Formula; Case; Functional; Remark; Result
the aqueous cleavage of the Si-O bond of Si(OH)3-OSO2OH (a cluster model of SiO2 in sulfuric acid) by acid hydrolysis with H3O⁺; 3 further explicit waters, etchant at 1 mol/L, associative path; ωB97M-V/SMD//B3LYP-D4; "this method missed its lab check; probably too high, as the hydronium must stay beside the bond"; "electronic energy of the reactant complex relative to the separated reactants -73.2 kJ/mol; electronic energy of the first transition state relative to the separated reactants (Si-O forms) -41.0 kJ/mol; electronic energy of the intermediate relative to the separated reactants (adduct) -46.3 kJ/mol; electronic energy of the second transition state relative to the separated reactants (Si-O breaks and H transfer) -35.2 kJ/mol; electronic energy of the product complex relative to the separated reactants -75.8 kJ/mol"
Si-H oxidation step for SiGe in aqueous PAA (peracetic acid) modeled with the Si(GeH3)2(OH)-H cluster; 1 M etchant, +3 explicit H2O, multi-step oxidation; ωB97M-V/SMD//B3LYP-D4; this method missed its lab check; "electronic energy of the reactant complex relative to the separated reactants -39.7 kJ/mol; electronic energy of the first transition state relative to the separated reactants (Si-O forms and 2 H transfers) 12.2 kJ/mol; electronic energy of the first intermediate relative to the separated reactants (adduct) 8.3 kJ/mol; electronic energy of the second transition state relative to the separated reactants (2 H transfers) 11.0 kJ/mol; electronic energy of the second intermediate relative to the separated reactants (adduct) -24.1 kJ/mol; electronic energy of the third transition state relative to the separated reactants (H-O forms, Si-H breaks, O-O breaks and 3 H transfers) 48.0 kJ/mol"
the aqueous cleavage of the Zn-O bond of Zn(OH)(H2O)2-OSn(OH)3 (a cluster model of an oxide of In, Ga, Zn or Sn, such as IGZO or ITO) by HCl; 3 further explicit waters, etchant at 1 mol/L, its parts already together, a path on which the metal first binds the new group; ωB97M-V/SMD//B3LYP-D4; "this method missed its lab check; includes the metal's uptake of water; the metal may hold too few waters; forms with a further bridge, which can be much lower, were left out"; "electronic energy of the reactant complex relative to the separated reactants -196.1 kJ/mol; electronic energy of the first transition state relative to the separated reactants (Zn-Cl forms) -186.3 kJ/mol; electronic energy of the intermediate relative to the separated reactants (with the bond whole and a new group other than water on the metal) -217.7 kJ/mol; electronic energy of the second transition state relative to the separated reactants (Zn-O breaks) -198.9 kJ/mol; electronic energy of the product complex relative to the separated reactants -214.4 kJ/mol"
oxidation by aqueous Cl2 of the Si–Si bond in silicon modeled as a Si(OH)3–SiH3 cluster; 3 additional explicit water molecules, 1 M etchant, single-step oxidation; ωB97M-V/SMD//B3LYP-D4; this method missed its lab check; "electronic energy of the reactant complex relative to the separated reactants -44.9 kJ/mol; electronic energy of the transition state relative to the separated reactants (2 Si-Cl bonds form, Si-Si breaks and Cl-Cl breaks) 20.1 kJ/mol; electronic energy of the product complex relative to the separated reactants -480.1 kJ/mol"
reaction of the OH⁻ anion with GeH2(OH)–SGeH3 (model compound for GeS2) that cleaves the Ge–S linkage in water; plus 3 explicit H2O, etchant conc. 1 M, proceeding associatively; ωB97M-V/SMD//B3LYP-D4; this method missed its lab check; "electronic energy of the reactant complex relative to the separated reactants -57.9 kJ/mol; electronic energy of the first transition state relative to the separated reactants (Ge-O forms and H transfer) -20.5 kJ/mol; electronic energy of the intermediate relative to the separated reactants (adduct) -55.5 kJ/mol; electronic energy of the product complex relative to the separated reactants -80.2 kJ/mol"
scission by aqueous OH⁻ of the Hf–N bond in a Hf(OH)3-NH2 cluster modeling the oxidized surface of hafnium nitride; microsolvated by 3 additional H2O, c(etchant) = 1 mol/L, bond hydrolysis; ωB97M-V/SMD//B3LYP-D4; "this method missed its lab check; includes the metal's uptake of water; the metal may hold too few waters"; "electronic energy of the reactant complex relative to the separated reactants -221.1 kJ/mol; electronic energy of the transition state relative to the separated reactants (Hf-N breaks) -180.5 kJ/mol; electronic energy of the product complex relative to the separated reactants -206.8 kJ/mol"
the aqueous cleavage of the Si-N bond of Si(NH2)2F-NHSiH3 (a cluster model of silicon nitride) by F⁻; 6 further explicit waters, etchant at 1 mol/L, associative path; ωB97M-V/SMD//B3LYP-D4; this method missed its lab check; "electronic energy of the reactant complex relative to the separated reactants -47.5 kJ/mol; electronic energy of the first transition state relative to the separated reactants (Si-O forms) -23.0 kJ/mol; electronic energy of the first intermediate relative to the separated reactants (adduct) -41.3 kJ/mol; electronic energy of the second transition state relative to the separated reactants (2 H transfers) -6.3 kJ/mol; electronic energy of the second intermediate relative to the separated reactants (adduct) -15.1 kJ/mol; electronic energy of the third transition state relative to the separated reactants (H transfer) -13.2 kJ/mol"
aqueous cleavage of the Si-Ge bond of Si(OSiH3)(GeH3)2-GeH3 (a cluster model of SiGe under its native oxide) by water; +3 explicit H2O, pure H2O, direct, no adduct; ωB97M-V/SMD//B3LYP-D4; this method missed its lab check; "electronic energy of the reactant complex relative to the separated reactants -30.3 kJ/mol; electronic energy of the first transition state relative to the separated reactants (Si-O forms, Si-Ge breaks and H transfer) 40.8 kJ/mol; electronic energy of the intermediate relative to the separated reactants (with the bond broken and a new group on the center) 25.9 kJ/mol; electronic energy of the second transition state relative to the separated reactants (2 H transfers) 41.3 kJ/mol; electronic energy of the product complex relative to the separated reactants -101.6 kJ/mol"
Sn–O cleavage reaction Sn(OH)3–OSi(OH)3 + HF + H3O⁺ in water (tin silicate cluster model); 3 additional explicit water molecules, 1 M preassociated etchant, incoming ligand binds to the metal first; ωB97M-V/SMD//B3LYP-D4; "this method missed its lab check; includes the metal's uptake of water; the metal may hold too few waters; forms with a further bridge, which can be much lower, were left out"; "electronic energy of the reactant complex relative to the separated reactants -141.7 kJ/mol; electronic energy of the first transition state relative to the separated reactants (Sn-F forms) -115.9 kJ/mol; electronic energy of the first intermediate relative to the separated reactants (with the bond whole and a new group other than water on the metal) -180.5 kJ/mol; electronic energy of the second transition state relative to the separated reactants (2 H transfers) -141.5 kJ/mol; electronic energy of the second intermediate relative to the separated reactants (with the bond whole and a new group other than water on the metal) -152.1 kJ/mol; electronic energy of the third transition state relative to the separated reactants (Sn-O breaks) -115.3 kJ/mol"
the aqueous cleavage of the Si-O bond of SiF3-OSiH3 (a cluster model of SiO2) by HF with acetic acid; 3 further explicit waters, etchant at 1 mol/L, its parts already together, associative path; ωB97M-V/SMD//B3LYP-D4; this method missed its lab check; "electronic energy of the reactant complex relative to the separated reactants -36.6 kJ/mol; electronic energy of the first transition state relative to the separated reactants (Si-F forms and H transfer) -32.3 kJ/mol; electronic energy of the first intermediate relative to the separated reactants (adduct) -74.8 kJ/mol; electronic energy of the second transition state relative to the separated reactants (Si-O forms and 2 H transfers) -43.4 kJ/mol; electronic energy of the second intermediate relative to the separated reactants (adduct) -86.2 kJ/mol; electronic energy of the third transition state relative to the separated reactants (Si-O breaks) -50.5 kJ/mol"
silicon nitride wet-etch step in which H2O cleaves the Si-N bond of the model cluster Si(NHSiH3)(OH)2-NHSiH3 in aqueous solution; neat H₂O, associative path, 3 added explicit H₂O; ωB97M-V/SMD//B3LYP-D4; this method missed its lab check; "electronic energy of the reactant complex relative to the separated reactants -38.8 kJ/mol; electronic energy of the first transition state relative to the separated reactants (Si-O forms and 2 H transfers) 31.1 kJ/mol; electronic energy of the first intermediate relative to the separated reactants (adduct) 24.8 kJ/mol; electronic energy of the second transition state relative to the separated reactants (H transfer) 24.8 kJ/mol; electronic energy of the second intermediate relative to the separated reactants (adduct) -37.5 kJ/mol; electronic energy of the third transition state relative to the separated reactants (Si-N breaks) -34.3 kJ/mol"
hydrolytic cleavage of Si(CH3)(OH)2-OSiH3 (model cluster for low-k SiOCH) at its Si–O bond with the aid of H2SO4 in aqueous medium; 3 extra explicit H2O, [preassociated etchant] = 1 M, associative mechanism; ωB97M-V/SMD//B3LYP-D4; this method missed its lab check; "electronic energy of the reactant complex relative to the separated reactants -41.9 kJ/mol; electronic energy of the first transition state relative to the separated reactants (Si-O forms) 3.2 kJ/mol; electronic energy of the first intermediate relative to the separated reactants (adduct) -1.4 kJ/mol; electronic energy of the second transition state relative to the separated reactants (H transfer) 13.0 kJ/mol; electronic energy of the second intermediate relative to the separated reactants (adduct) 7.2 kJ/mol; electronic energy of the third transition state relative to the separated reactants (Si-O breaks and H transfer) 15.8 kJ/mol"
aqueous cleavage of the Ge-Ge bond of Ge(GeH3)(OH)2-GeH3 (a cluster model of germanium) by HF with H3O⁺; 3 extra explicit H2O, [preassociated etchant] = 1 M, associative mechanism; ωB97M-V/SMD//B3LYP-D4; this method missed its lab check; "electronic energy of the reactant complex relative to the separated reactants -61.5 kJ/mol; electronic energy of the first transition state relative to the separated reactants (Ge-F forms and 2 H transfers) -36.0 kJ/mol; electronic energy of the first intermediate relative to the separated reactants (adduct) -71.2 kJ/mol; electronic energy of the second transition state relative to the separated reactants (Ge-Ge breaks and 2 H transfers) 65.6 kJ/mol; electronic energy of the second intermediate relative to the separated reactants (with the bond broken and a new group on the center) 63.7 kJ/mol; electronic energy of the third transition state relative to the separated reactants (2 H transfers) 71.2 kJ/mol"
aqueous oxidation of the Si-Si bond of SiH(GeH3)(SiH3)-SiH3 (a cluster model of SiGe) by peracetic acid; 3 additional explicit water molecules, 1 M etchant, single-step oxidation; ωB97M-V/SMD//B3LYP-D4; this method missed its lab check; "electronic energy of the reactant complex relative to the separated reactants -32.0 kJ/mol; electronic energy of the transition state relative to the separated reactants (2 Si-O bonds form, Si-Si breaks, O-O breaks and 4 H transfers) 57.8 kJ/mol; electronic energy of the product complex relative to the separated reactants -520.1 kJ/mol"
Si–C bond scission by water in the low-k SiOCH cluster model SiF3–CH3 under aqueous conditions; neat H₂O, associative path, 2 added explicit H₂O; ωB97M-V/SMD//B3LYP-D4; this method missed its lab check; "electronic energy of the reactant complex relative to the separated reactants -14.9 kJ/mol; electronic energy of the first transition state relative to the separated reactants (Si-O forms) -13.4 kJ/mol; electronic energy of the first intermediate relative to the separated reactants (adduct) -22.2 kJ/mol; electronic energy of the second transition state relative to the separated reactants (H transfer) -5.1 kJ/mol; electronic energy of the second intermediate relative to the separated reactants (adduct) -11.6 kJ/mol; electronic energy of the third transition state relative to the separated reactants (Si-C breaks and 2 H transfers) 104.1 kJ/mol"
cleavage of the Si-N bond in Si(NH2)2(OH)-NHSiH3 (Si3N4 cluster model) by aqueous F⁻ in the presence of NH4⁺; 3 extra explicit H2O, [preassociated etchant] = 1 M, associative mechanism; ωB97M-V/SMD//B3LYP-D4; this method missed its lab check; "electronic energy of the reactant complex relative to the separated reactants -50.2 kJ/mol; electronic energy of the first transition state relative to the separated reactants (Si-F forms) -30.2 kJ/mol; electronic energy of the first intermediate relative to the separated reactants (adduct) -48.9 kJ/mol; electronic energy of the second transition state relative to the separated reactants (H transfer) -38.5 kJ/mol; electronic energy of the second intermediate relative to the separated reactants (adduct) -84.5 kJ/mol; electronic energy of the third transition state relative to the separated reactants (H transfer) -63.0 kJ/mol"